Compound & Space group & Functional & Remark & Calculated energy gap [eV] \\
\hline
Hg1 Te2 Zn1 & I-42d & r2SCAN+rVV10 & - & 0.59 \\
Br1 Gd1 Te1 & Pmmn & HSE06 & - & 2.20 \\
Ho2SnI2 & R-3m & HSE06 & 4f levels left out & 0.24 \\
Ca1 Mg1 O8 Te2 & P2/c & HSE06 & - & 4.06 \\
Pa1 Sc1 Tc2 & Fm-3m & r²SCAN & - & 0.00 \\
InSiTe3 & P-31m & HSE06 with spin-orbit coupling & - & 0.81 \\
K4 O5 Te1 & I4 & evGW0 & - & 5.02 \\
Ag16 Be8 Si7 Sn1 Te32 & I-4 & HSEsol & - & 1.54 \\